Within PBEsol on HSE06 geometries, S on Si's site next to interstitial O in diamond cubic Si (space group Fd-3m) (charge +1, spin 1/2, about C1 symmetry, nucleus: Si with 3 Si at 2.31 to 2.32 Å, with the most spin) is found to have a spin density integrated over the atom's Voronoi cell of 0.313 electrons.
Within DFT-HSE06, C on O's site next to a vacancy of O in HfO2 (space group Pca21) (charge -1, spin 1/2, on the O site with 3 Hf at a mean 2.10 Å and the O site with 4 Hf at a mean 2.18 Å, about C1 symmetry, nucleus: Hf with 6 O at 2.09 to 2.21 Å, with the most spin) (remark: this charge is never the stable one; the electron may be partly the host's own) is found to have a spin density integrated over the atom's Voronoi cell of 0.323 electrons, a PAW-sphere s spin population of the atom of 0.008 electrons, an integrated p spin density inside the atomic PAW sphere of 0.010 electrons and an atomic d spin population ρ_d (PAW sphere) of 0.111 electrons.